Relaxed structures from a DFT study of a Ge vacancy near the interface of SiO2 on Si0.5Ge0.5(001) strained to Si

They can include metastable forms and reference structures, such as a clean host or a free molecule. Learned potentials proposed many of the starting structures, and made any amorphous part.

A periodic cell (Ge43H6O69Si89, charge +1, net moment 1 μB), relaxed in r2SCAN:
207
Lattice="10.8886 0 0 0 10.8886 0 0.5626 0.159 30.5215" pbc="T T T"
O 2.864 8.172 0.151
O 8.372 2.683 0.266
Si 4.412 4.151 0.634
Si 1.694 7.093 0.593
Si 3.933 9.335 0.633
Si 1.322 1.249 0.707
Si 7.285 1.551 0.775
Si 9.446 3.795 0.845
Si 7.504 7.365 0.766
Si 9.143 9.121 0.759
Si 2.81 5.405 1.873
Ge 5.623 8.246 1.947
Si 8.314 5.512 2.004
Ge 0.144 8.244 1.973
Si 2.812 10.893 2.014
Ge 5.724 2.809 2.065
Si 8.288 10.838 2.138
Ge 0.106 2.641 2.178
Ge 4.209 6.781 3.311
Ge 4.22 1.401 3.368
Si 1.536 4.093 3.392
Ge 9.716 6.807 3.434
Si 1.492 9.568 3.437
Si 7.023 4.178 3.481
Si 6.88 9.567 3.491
Ge 9.626 1.29 3.577
Si 2.889 2.781 4.796
Ge 5.561 5.456 4.841
Si 2.883 8.194 4.754
Si 8.311 8.209 4.803
Ge 5.536 0.025 4.88
Si 8.325 2.794 4.875
Ge 0.177 5.408 4.853
Ge 0.154 10.825 4.943
Ge 1.554 1.401 6.237
Si 4.199 4.101 6.237
Ge 1.569 6.83 6.215
Ge 6.979 6.846 6.233
Si 4.159 9.532 6.23
Ge 6.966 1.412 6.252
Si 9.668 4.104 6.277
Si 9.616 9.504 6.279
Si 2.873 5.436 7.645
Ge 0.157 8.185 7.648
Ge 5.587 8.239 7.648
Si 2.852 10.878 7.649
Ge 0.157 2.76 7.676
Ge 5.59 2.792 7.662
Si 8.311 5.456 7.65
Si 8.295 10.888 7.653
Ge 4.2 1.382 9.037
Si 1.509 9.549 9.048
Ge 9.633 1.369 9.077
Si 1.546 4.102 9.052
Si 6.991 4.116 9.055
Ge 4.202 6.833 9.053
Ge 9.65 6.831 9.075
Si 6.953 9.583 9.067
Si 2.883 2.762 10.452
Si 8.298 2.777 10.486
Ge 5.611 5.439 10.467
Ge 11.037 5.403 10.455
Si 2.861 8.234 10.455
Si 8.315 8.264 10.457
Ge 5.579 10.919 10.487
Ge 11.022 10.857 10.489
Ge 1.569 1.353 11.849
Si 4.209 4.112 11.846
Ge 1.525 6.822 11.829
Ge 6.99 6.858 11.847
Ge 6.924 1.446 11.929
Si 9.675 4.071 11.876
Si 4.178 9.589 11.861
Si 9.584 9.607 11.923
Si 2.913 5.464 13.231
Ge 10.938 8.136 13.217
Ge 5.604 8.273 13.222
Ge 11.073 2.709 13.262
Si 8.35 5.44 13.258
Si 2.867 10.886 13.331
Si 8.268 0.11 13.376
Ge 5.509 2.802 13.406
Si 1.458 9.436 14.547
Si 1.599 4.111 14.588
Si 6.909 4.279 14.617
Ge 4.25 6.879 14.619
Si 9.662 1.475 14.741
Si 6.925 9.565 14.699
Ge 9.64 6.765 14.754
Ge 4.125 1.384 14.868
Si 10.938 10.711 15.877
Si 2.72 8.101 16.01
Ge 11.003 5.229 16.071
Si 8.241 8.184 16.072
Si 2.938 3.01 16.2
Ge 5.805 5.703 16.156
Ge 5.544 10.822 16.191
Si 9.811 3.145 16.513
O 1.123 0.707 16.75
Si 9.441 9.661 17.345
Si 7.33 1.02 17.402
H 8.647 3.354 17.398
Si 4.227 4.534 17.355
Si 1.761 6.431 17.401
Si 3.919 9.525 17.412
Si 0.642 1.981 17.647
O 2.048 2.801 17.619
Ge 6.95 7.157 17.801
O 3.059 5.564 17.895
O 8.4 10.799 17.955
H 3.033 10.49 18.118
O 6.885 1.987 18.626
O 5.056 3.915 18.611
O 10.052 8.865 18.637
O 1.125 7.086 18.74
Si 5.342 8.526 18.923
O 11.005 1.418 19.05
Si 6.38 3.349 19.347
O 7.621 4.404 19.373
O 9.618 6.326 19.442
Si 10.652 7.586 19.441
Si 8.039 5.959 19.647
O 5.926 9.839 19.742
O 4.794 7.486 20.068
Si 10.864 1.284 20.65
O 5.915 3.028 20.841
O 11.028 8.095 20.923
O 9.292 1.234 21.069
O 0.64 10.759 21.116
O 0.704 2.579 21.241
O 7.745 6.279 21.218
Si 5.623 10.402 21.245
O 4.623 0.78 21.284
O 3.306 3.019 21.465
Si 4.739 2.34 21.716
Si 4.58 7.648 21.675
Si 10.905 9.435 21.826
O 7.012 10.906 21.872
O 1.588 4.955 21.95
O 3.051 7.251 22.001
Si 8.572 0.245 22.145
Si 1.838 3.341 22.09
O 4.925 9.188 22.065
O 9.322 9.7 22.073
O 5.554 6.674 22.507
Si 7.051 6.098 22.684
Si 2.327 6.079 22.85
O 7.016 4.541 23.137
O 5.229 2.536 23.247
O 0.766 9.199 23.228
O 8.755 0.888 23.605
O 1.662 2.778 23.59
O 3.475 5.263 23.645
O 7.781 6.957 23.845
O 1.336 6.738 23.934
Si 6.223 3.494 24.099
H 2.092 3.211 24.335
Si 0.678 8.127 24.435
O 10.041 7.823 24.799
O 7.223 2.552 24.944
Si 8.097 1.194 25.039
O 5.36 4.359 25.163
Si 3.941 5.118 25.174
Si 8.614 7.236 25.208
O 7.174 10.811 25.471
O 1.42 8.716 25.724
O 2.775 4.196 25.835
O 4.062 6.568 25.859
O 8.772 5.83 26.015
O 9.324 1.444 26.061
O 7.932 8.352 26.174
O 5.419 8.847 26.244
Si 6.874 9.549 26.449
H 2.88 10.651 26.446
O 0.781 2.683 26.685
Si 4.535 7.671 26.945
Si 2.162 9.474 26.942
Si 2.06 3.56 27.136
Si 10.172 2.249 27.168
O 9.384 3.633 27.505
Si 9 5.213 27.495
O 3.228 8.399 27.571
O 3.152 2.621 27.867
O 5.313 4.18 27.932
O 1.072 9.959 28.044
O 6.932 10.157 27.96
O 1.653 4.779 28.108
O 5.408 6.864 28.059
O 10.214 6.055 28.201
O 5.433 1.476 28.258
O 7.626 5.396 28.325
O 10.362 1.214 28.41
Si 4.608 2.839 28.529
Si 6.043 5.476 28.606
Si 6.18 0.243 29.009
Si 0.605 5.547 29.062
Si 11.031 10.779 29.08
O 9.918 9.77 29.709
O 1.421 6.739 29.793
O 5.094 10.246 29.831
H 7.771 7.292 29.857
O 7.263 0.914 30.002
O 4.464 3.136 30.121
O 10.924 4.489 30.134
H 2.456 2.324 30.245
O 5.79 5.394 30.217
O 0.991 0.327 30.385

A periodic cell (Ge43H6O69Si89, charge +2), relaxed in r2SCAN:
207
Lattice="10.8886 0 0 0 10.8886 0 0.5626 0.159 30.5215" pbc="T T T"
O 2.863 8.171 0.156
O 8.371 2.679 0.27
Si 4.401 4.15 0.618
Si 1.695 7.091 0.594
Si 3.935 9.333 0.631
Si 1.315 1.243 0.695
Si 7.282 1.547 0.771
Si 9.443 3.795 0.842
Si 7.497 7.359 0.767
Si 9.134 9.117 0.752
Si 2.809 5.404 1.875
Si 8.306 5.506 2.007
Ge 0.135 8.239 1.97
Ge 5.62 8.241 1.951
Si 2.806 10.888 2.011
Ge 5.71 2.801 2.054
Si 8.284 10.833 2.139
Ge 0.111 2.642 2.172
Ge 4.207 6.776 3.311
Ge 4.214 1.393 3.366
Si 1.535 4.089 3.393
Ge 9.712 6.8 3.433
Si 1.486 9.56 3.432
Si 7.012 4.166 3.472
Si 6.878 9.561 3.493
Ge 9.628 1.287 3.568
Si 2.885 2.771 4.8
Ge 5.556 5.446 4.842
Si 2.876 8.184 4.757
Si 8.307 8.199 4.808
Si 8.319 2.785 4.873
Ge 0.172 5.399 4.857
Ge 0.148 10.816 4.942
Ge 5.53 10.907 4.884
Ge 1.549 1.387 6.236
Si 4.195 4.09 6.237
Ge 1.564 6.819 6.218
Ge 6.975 6.832 6.232
Si 4.152 9.521 6.231
Ge 6.964 1.402 6.253
Si 9.662 4.092 6.277
Si 9.611 9.496 6.28
Ge 5.579 8.223 7.65
Ge 0.151 2.743 7.679
Ge 5.586 2.782 7.668
Si 2.867 5.421 7.653
Si 8.303 5.442 7.657
Ge 0.152 8.175 7.652
Si 2.845 10.864 7.656
Si 8.288 10.875 7.662
Ge 4.196 1.367 9.037
Ge 9.631 1.352 9.085
Si 1.543 4.08 9.056
Si 6.983 4.104 9.065
Ge 4.198 6.817 9.057
Ge 9.642 6.82 9.076
Si 1.501 9.535 9.055
Si 6.939 9.568 9.07
Si 2.884 2.74 10.461
Si 8.291 2.758 10.493
Ge 5.6 5.426 10.487
Ge 11.029 5.385 10.451
Si 2.857 8.218 10.461
Si 8.298 8.245 10.461
Ge 11.014 10.838 10.508
Ge 5.566 10.902 10.497
Ge 1.524 6.797 11.82
Ge 1.581 1.323 11.864
Ge 6.913 1.428 11.934
Si 4.206 4.081 11.862
Si 9.665 4.061 11.874
Ge 6.983 6.847 11.864
Si 4.164 9.573 11.876
Si 9.564 9.58 11.931
Ge 11.082 2.702 13.245
Si 2.904 5.441 13.232
Ge 10.929 8.101 13.202
Ge 5.593 8.269 13.244
Si 8.323 5.406 13.265
Si 8.254 0.094 13.388
Ge 5.532 2.794 13.428
Si 2.856 10.847 13.375
Si 1.586 4.093 14.593
Ge 4.241 6.853 14.617
Si 1.413 9.389 14.57
Si 9.702 1.438 14.704
Si 6.992 4.181 14.678
Ge 9.649 6.72 14.738
Si 6.92 9.554 14.738
Ge 4.133 1.375 14.889
Si 10.905 10.687 15.905
Si 2.643 7.988 15.993
Si 8.273 8.156 16.047
Ge 10.957 5.158 16.091
Ge 5.8 5.661 16.108
Si 2.934 2.993 16.186
Ge 5.496 10.761 16.256
Si 9.785 3.058 16.512
O 1.143 0.648 16.751
Si 4.245 4.492 17.331
H 8.635 3.127 17.433
Si 1.741 6.332 17.444
Si 3.82 9.44 17.362
Si 9.406 9.627 17.385
Si 0.656 1.941 17.622
O 2.057 2.767 17.608
Ge 7.007 7.076 17.746
O 3.078 5.505 17.923
O 8.291 10.649 18.093
Si 6.786 0.329 18.235
H 3.004 10.366 18.194
O 5.105 3.788 18.526
O 10.082 8.808 18.625
Si 5.372 8.472 18.742
O 1.145 7.017 18.789
O 6.801 1.795 18.902
O 11.016 1.391 19.03
O 7.662 4.328 19.303
Si 6.389 3.31 19.376
O 9.631 6.297 19.484
Si 10.674 7.554 19.47
O 6 10.12 19.462
Si 8.058 5.889 19.634
O 4.978 7.584 20.041
Si 10.916 1.345 20.634
O 5.898 3.257 20.898
O 11.047 8.134 20.93
O 4.673 0.956 21.132
O 9.353 1.335 21.085
O 0.752 2.675 21.146
Si 5.661 10.592 21.107
O 0.675 10.819 21.127
O 7.71 6.191 21.192
O 3.304 3.126 21.502
Si 4.67 7.763 21.63
O 7.074 0.121 21.689
Si 4.745 2.482 21.723
O 4.965 9.353 21.842
Si 10.922 9.489 21.817
O 1.621 5.084 21.899
O 3.148 7.34 21.933
O 9.333 9.77 22.029
Si 8.612 0.326 22.116
Si 1.816 3.464 22.062
O 5.649 6.886 22.544
Si 7.083 6.144 22.698
Si 2.398 6.183 22.803
O 6.944 4.614 23.204
O 0.75 9.277 23.234
O 5.243 2.54 23.256
O 8.688 0.929 23.59
O 1.553 2.918 23.55
O 3.528 5.344 23.605
O 7.92 6.981 23.796
O 1.431 6.854 23.894
Si 6.192 3.523 24.146
H 1.94 3.347 24.322
Si 0.734 8.204 24.445
O 10.128 7.835 24.869
O 7.209 2.59 24.975
Si 8.072 1.222 25.05
O 5.286 4.337 25.203
Si 3.901 5.155 25.163
Si 8.677 7.26 25.209
O 7.151 10.834 25.466
O 1.509 8.823 25.697
O 2.688 4.261 25.778
O 4.042 6.59 25.868
O 9.32 1.453 26.047
O 8.78 5.849 26.013
O 7.952 8.383 26.132
O 5.43 8.843 26.235
Si 6.878 9.559 26.44
H 2.94 10.718 26.553
O 0.777 2.683 26.673
Si 4.541 7.682 26.956
Si 2.204 9.524 26.977
Si 2.05 3.579 27.105
Si 10.168 2.254 27.162
O 9.384 3.641 27.495
Si 9.01 5.225 27.492
O 3.246 8.421 27.594
O 3.183 2.653 27.787
O 5.354 4.18 27.928
O 6.935 10.16 27.952
O 1.658 4.77 28.113
O 5.418 6.866 28.057
O 1.072 9.963 28.054
O 10.23 6.062 28.19
O 5.428 1.474 28.258
O 7.644 5.417 28.33
O 10.354 1.213 28.4
Si 4.616 2.85 28.505
Si 6.061 5.482 28.608
Si 6.181 0.242 29.006
Si 0.611 5.546 29.061
Si 11.016 10.779 29.081
O 9.903 9.765 29.701
O 1.43 6.735 29.791
O 5.1 10.24 29.829
H 7.762 7.29 29.859
O 7.266 0.911 29.995
O 4.433 3.155 30.093
O 10.915 4.494 30.131
H 2.45 2.294 30.209
O 5.796 5.394 30.217
O 0.957 0.326 30.399

A periodic cell (Ge43H6O69Si89, charge -1, net moment 1 μB), relaxed in r2SCAN:
207
Lattice="10.8886 0 0 0 10.8886 0 0.5626 0.159 30.5215" pbc="T T T"
O 2.877 8.167 0.144
O 8.384 2.678 0.261
Si 4.417 4.17 0.626
Si 1.706 7.094 0.609
Si 3.949 9.328 0.643
Si 1.333 1.252 0.711
Si 7.291 1.55 0.778
Si 7.52 7.37 0.784
Si 9.163 9.127 0.773
Si 9.451 3.791 0.862
Si 2.82 5.407 1.889
Si 8.326 5.512 2.021
Ge 0.161 8.248 1.992
Ge 5.634 8.244 1.969
Si 2.822 10.891 2.017
Ge 5.732 2.822 2.059
Si 8.296 10.841 2.149
Ge 0.106 2.63 2.194
Ge 4.219 6.78 3.342
Ge 4.229 1.408 3.377
Si 1.545 4.089 3.412
Si 7.031 4.179 3.5
Ge 9.726 6.81 3.456
Si 1.51 9.574 3.463
Si 6.893 9.571 3.514
Ge 9.633 1.283 3.608
Si 2.904 2.784 4.818
Si 2.893 8.198 4.784
Si 8.324 8.214 4.829
Ge 5.547 0.035 4.897
Si 8.327 2.789 4.896
Ge 0.188 5.413 4.876
Ge 5.575 5.455 4.875
Ge 0.181 10.836 4.98
Ge 1.594 1.41 6.292
Ge 6.964 1.423 6.292
Si 4.205 4.101 6.276
Si 9.681 4.091 6.295
Ge 1.575 6.841 6.25
Ge 6.998 6.849 6.271
Si 4.178 9.54 6.261
Si 9.627 9.515 6.307
Ge 0.18 2.775 7.712
Ge 5.582 2.793 7.719
Si 2.876 5.444 7.676
Si 8.325 5.431 7.673
Ge 0.16 8.203 7.684
Ge 5.606 8.254 7.68
Si 2.9 10.886 7.71
Si 8.311 10.905 7.68
Ge 9.657 1.378 9.113
Si 1.56 4.116 9.112
Si 7.005 4.105 9.107
Ge 4.217 6.837 9.076
Ge 9.669 6.798 9.088
Si 1.522 9.571 9.089
Si 6.982 9.598 9.105
Ge 4.237 1.381 9.159
Si 8.316 8.213 10.443
Si 2.836 2.747 10.535
Si 8.357 2.798 10.533
Ge 5.606 5.442 10.485
Ge 11.054 5.428 10.525
Si 2.877 8.246 10.467
Ge 11.046 10.885 10.54
Ge 5.701 0.064 10.607
Si 4.226 4.088 11.87
Ge 1.577 6.838 11.9
Ge 6.981 6.865 11.876
Si 9.637 9.498 11.878
Si 4.173 9.625 11.862
Ge 1.423 1.463 12.013
Si 9.689 4.11 11.957
Ge 7.167 1.423 12.102
Ge 5.53 8.256 13.208
Ge 5.622 2.845 13.343
Si 2.909 5.416 13.269
Si 8.317 5.483 13.278
Ge 11.025 8.191 13.299
Si 2.854 10.94 13.305
Ge 10.76 2.674 13.543
Si 8.446 10.721 13.496
Si 1.524 4.08 14.583
Ge 4.21 6.877 14.648
O 9.55 0.149 14.692
Ge 4.22 1.425 14.722
Si 6.994 4.216 14.736
Si 6.855 9.494 14.7
Si 1.49 9.584 14.668
Ge 9.632 6.813 14.765
Si 8.44 2.686 15.69
Si 10.761 10.805 15.824
Si 2.783 8.196 16.032
Si 2.905 2.869 16.082
Ge 11.113 5.393 16.07
Ge 5.682 5.65 16.14
Si 8.181 8.174 16.108
Ge 5.593 10.919 16.145
Si 10.003 3.594 17.125
Si 7.375 1.207 17.231
O 2.054 2.009 17.226
Si 0.445 1.692 17.321
Si 4.093 4.463 17.357
Si 1.784 6.553 17.402
Si 3.983 9.641 17.387
Si 9.388 9.696 17.353
Ge 6.858 7.113 17.775
O 8.387 10.931 17.82
O 2.955 5.52 17.929
H 3.047 10.568 18.087
O 6.874 2.056 18.543
H 9.59 3.879 18.519
O 4.936 3.882 18.638
O 1.077 7.188 18.729
O 9.94 8.936 18.707
O 11.049 1.065 18.826
Si 5.333 8.548 18.893
Si 6.311 3.355 19.308
O 7.491 4.466 19.427
O 9.555 6.373 19.441
Si 10.588 7.633 19.433
Si 7.967 6.012 19.635
O 5.977 9.802 19.767
O 4.718 7.524 20.038
Si 10.898 1.183 20.424
O 5.897 2.954 20.809
O 9.337 1.189 20.935
O 0.738 2.543 20.908
O 10.984 8.086 20.939
O 0.68 10.736 21.092
O 7.73 6.334 21.234
O 4.612 0.715 21.311
Si 5.653 10.368 21.25
O 3.291 2.965 21.414
Si 4.548 7.639 21.644
Si 4.722 2.289 21.681
O 1.579 4.926 21.799
Si 10.922 9.438 21.821
Si 1.775 3.297 21.887
O 7.037 10.917 21.861
O 3.016 7.251 21.988
Si 8.604 0.288 22.078
O 4.967 9.149 22.088
O 9.355 9.745 22.119
O 5.486 6.609 22.463
Si 7 6.087 22.66
Si 2.275 6.035 22.756
O 6.995 4.52 23.098
O 5.19 2.52 23.221
O 0.796 9.184 23.222
O 1.455 2.74 23.375
O 8.754 1.009 23.516
O 3.393 5.211 23.587
O 1.246 6.663 23.831
O 7.667 6.933 23.877
H 1.888 3.141 24.134
Si 6.187 3.484 24.058
Si 0.637 8.061 24.372
O 9.978 7.802 24.685
O 7.176 2.55 24.93
Si 8.101 1.222 24.97
O 5.318 4.365 25.107
Si 3.897 5.12 25.108
Si 8.576 7.224 25.183
O 7.225 10.798 25.402
O 1.352 8.564 25.719
O 2.747 4.221 25.818
O 4.05 6.59 25.759
O 9.326 1.477 25.998
O 8.787 5.833 26.007
O 7.943 8.353 26.171
O 5.434 8.855 26.192
H 2.773 10.579 26.288
Si 6.889 9.564 26.408
O 0.781 2.687 26.659
Si 4.539 7.67 26.867
Si 2.109 9.409 26.873
Si 10.169 2.248 27.133
Si 2.056 3.571 27.119
O 9.387 3.632 27.49
Si 9.005 5.215 27.49
O 3.234 8.396 27.502
O 3.153 2.63 27.843
O 5.327 4.165 27.899
O 6.93 10.189 27.911
O 5.403 6.844 27.972
O 1.052 9.926 27.992
O 1.643 4.774 28.106
O 10.216 6.05 28.205
O 5.415 1.466 28.26
O 7.624 5.399 28.305
O 10.354 1.185 28.351
Si 4.606 2.841 28.519
Si 6.037 5.474 28.571
Si 6.188 0.242 29.004
Si 11.044 10.77 29.048
Si 0.607 5.544 29.076
O 9.943 9.779 29.716
O 1.432 6.733 29.799
O 5.126 10.22 29.826
H 7.781 7.298 29.874
O 7.275 0.92 29.985
O 4.469 3.157 30.102
O 10.923 4.484 30.139
O 5.765 5.417 30.175
O 1.049 0.356 30.302
H 2.481 2.365 30.293

A periodic cell (Ge43H6O69Si89, charge -2), relaxed in r2SCAN:
207
Lattice="10.8886 0 0 0 10.8886 0 0.5626 0.159 30.5215" pbc="T T T"
O 2.84 8.185 0.135
O 8.351 2.693 0.254
Si 1.674 7.104 0.601
Si 3.914 9.345 0.639
Si 1.309 1.276 0.724
Si 4.393 4.16 0.652
Si 7.264 1.565 0.787
Si 9.421 3.808 0.849
Si 7.486 7.389 0.775
Si 9.133 9.14 0.769
Si 2.785 5.416 1.881
Si 2.794 0.019 2.02
Si 8.293 5.528 2.007
Ge 0.126 8.255 1.986
Ge 5.598 8.26 1.961
Ge 5.705 2.822 2.081
Si 8.264 10.854 2.145
Ge 0.07 2.652 2.191
Ge 4.178 6.799 3.333
Ge 4.192 1.418 3.39
Si 1.505 4.11 3.409
Si 6.999 4.202 3.497
Ge 9.685 6.824 3.452
Si 1.468 9.591 3.455
Si 6.853 9.588 3.507
Ge 9.588 1.308 3.602
Si 2.858 2.801 4.816
Si 2.849 8.216 4.776
Si 8.278 8.229 4.822
Ge 5.509 0.046 4.903
Si 8.289 2.817 4.896
Ge 0.147 5.429 4.875
Ge 5.533 5.475 4.864
Ge 0.125 10.848 4.964
Ge 1.533 6.86 6.245
Ge 1.523 1.429 6.267
Ge 6.928 1.444 6.284
Si 4.163 4.122 6.266
Si 9.631 4.124 6.303
Ge 6.946 6.871 6.263
Si 9.581 9.525 6.304
Si 4.127 9.556 6.259
Ge 5.545 2.817 7.704
Ge 11.008 2.786 7.705
Si 2.834 5.463 7.67
Si 8.277 5.477 7.681
Ge 11 8.209 7.684
Ge 5.551 8.264 7.678
Si 2.819 10.906 7.68
Si 8.26 10.916 7.674
Ge 4.145 1.415 9.095
Ge 9.599 1.387 9.113
Si 1.501 4.136 9.087
Si 6.964 4.133 9.098
Ge 4.172 6.846 9.085
Ge 9.607 6.852 9.124
Si 1.471 9.579 9.085
Si 6.918 9.617 9.098
Ge 5.55 0.071 10.522
Si 2.809 2.798 10.505
Si 8.28 2.795 10.528
Ge 10.98 5.411 10.508
Ge 5.577 5.464 10.494
Si 2.821 8.254 10.473
Si 8.273 8.305 10.496
Ge 10.993 10.891 10.534
Ge 1.453 1.441 11.945
Si 4.176 4.124 11.88
Ge 1.489 6.839 11.864
Ge 6.986 6.863 11.882
Si 4.127 9.624 11.879
Ge 6.914 1.462 11.982
Si 9.643 4.075 11.962
Si 9.541 9.655 11.975
Ge 10.896 8.157 13.233
Ge 5.551 8.282 13.201
Si 8.242 5.397 13.298
Si 2.869 5.469 13.26
Si 2.805 10.935 13.334
Ge 5.546 2.905 13.4
Si 8.266 0.161 13.473
Ge 10.853 2.635 13.475
Si 1.563 4.072 14.598
Ge 4.224 6.907 14.638
Si 1.358 9.519 14.568
Ge 9.6 6.743 14.739
Si 6.889 9.549 14.674
Ge 4.171 1.415 14.794
Si 7.159 4.003 14.813
Si 9.227 1.574 15.271
Si 10.841 10.805 15.917
Ge 5.849 5.678 16.006
Si 2.719 8.214 15.98
Ge 11.076 5.319 16.075
Si 8.258 8.219 16.062
Si 3.021 3.013 16.172
Ge 5.599 10.892 16.163
O 1.16 0.758 16.673
Si 10.021 3.301 16.77
Si 7.549 1.06 17.125
Si 4.274 4.605 17.279
Si 1.812 6.528 17.364
Si 3.962 9.607 17.37
Si 9.455 9.676 17.399
Si 0.827 1.995 17.68
O 2.305 2.681 17.675
Ge 6.937 7.13 17.732
H 9.031 3.542 17.836
O 3.097 5.624 17.849
O 8.378 10.791 17.996
H 3.106 10.524 18.176
O 7.037 2.159 18.252
O 5.083 3.981 18.568
O 1.163 7.125 18.744
O 10.011 8.858 18.725
Si 5.35 8.506 18.846
O 11.231 1.282 19.061
Si 6.437 3.339 19.165
O 7.611 4.434 19.446
O 9.652 6.293 19.439
Si 10.671 7.563 19.436
Si 8.048 5.994 19.595
O 5.951 9.779 19.739
O 4.747 7.487 20.014
Si 10.955 1.194 20.628
O 5.981 2.789 20.621
O 9.364 1.148 21.009
O 11.055 8.017 20.954
O 7.792 6.363 21.195
Si 5.653 10.33 21.225
O 0.702 10.684 21.179
O 4.618 0.678 21.322
O 0.744 2.494 21.282
O 3.371 2.978 21.354
Si 4.802 2.267 21.578
Si 4.583 7.606 21.613
Si 10.931 9.359 21.838
O 7.043 10.863 21.85
O 1.638 4.883 21.926
Si 1.925 3.271 22.039
O 3.055 7.223 21.998
Si 8.61 0.193 22.086
O 4.983 9.113 22.076
O 9.348 9.641 22.083
O 5.537 6.586 22.429
Si 7.065 6.107 22.614
Si 2.344 6.03 22.818
O 5.298 2.558 23.104
O 7.086 4.542 23.068
O 0.769 9.13 23.264
O 8.792 0.859 23.548
O 1.839 2.712 23.556
O 3.495 5.232 23.631
O 7.708 6.961 23.848
O 1.334 6.651 23.915
Si 6.269 3.489 23.995
H 2.268 3.185 24.275
Si 0.665 8.028 24.43
O 10.024 7.717 24.771
O 7.25 2.536 24.857
Si 8.131 1.186 24.969
O 5.402 4.324 25.091
Si 3.994 5.101 25.144
Si 8.572 7.209 25.191
O 7.209 10.813 25.448
O 2.833 4.205 25.848
O 4.136 6.556 25.82
O 1.375 8.582 25.759
O 9.355 1.458 25.994
O 8.701 5.809 26.018
O 7.95 8.36 26.164
O 5.44 8.857 26.232
Si 6.895 9.563 26.436
H 2.823 10.571 26.356
O 0.795 2.708 26.652
Si 4.571 7.662 26.919
Si 2.138 9.403 26.922
Si 10.189 2.245 27.124
Si 2.074 3.576 27.127
O 9.384 3.617 27.476
Si 8.986 5.195 27.49
O 3.248 8.366 27.539
O 3.144 2.623 27.873
O 5.305 4.181 27.917
O 6.935 10.179 27.944
O 5.445 6.861 28.034
O 1.077 9.92 28.035
O 1.648 4.789 28.097
O 5.419 1.474 28.246
O 10.211 6.044 28.163
O 10.38 1.189 28.344
O 7.63 5.356 28.352
Si 4.604 2.841 28.533
Si 6.044 5.466 28.612
Si 6.173 0.247 29.011
Si 0.592 5.549 29.058
Si 11.046 10.774 29.064
O 9.925 9.792 29.709
O 1.401 6.745 29.786
O 5.088 10.238 29.816
H 7.747 7.325 29.862
O 7.248 0.932 29.994
O 4.47 3.142 30.116
O 10.891 4.49 30.113
O 5.762 5.402 30.21
O 1.026 0.365 30.328
H 2.447 2.382 30.292
